Computed values

Within r2SCAN, a neutral tantalum monovacancy (VTa) (6-fold site) in potassium tantalate (C2/c) (40-atom supercell) is found to have a net spin moment of the cell of 1 μB and a largest spin moment on one atom of 0.194 μB.

Within r2SCAN+rVV10, a phosphorus-on-sulfur substitution (PS) (5-fold site) in CsLiMgS2 (C2/m) (1 out of 12) is found to have a net spin moment of the cell of 1 μB and a largest spin moment on one atom of 0.502 μB.